DFT results

crystal	case	theory	remark	harmonic frequency [cm⁻¹]
NH2-terminated α-cristobalite SiO2(101) (4.9 NH2/nm²)	band of the antisymmetric N-H stretch of weakly hydrogen-bonded NH2 bonded to Hf and Si (one mode per cell) at the reacting site after the step N-H* + HfCl4 → N-HfCl3* + HCl, 1.6 nm² surface cell	rev-vdW-DF2	such values missed their lab check in r2SCAN+rVV10; one of several forms of this termination; the product may have lower forms	3371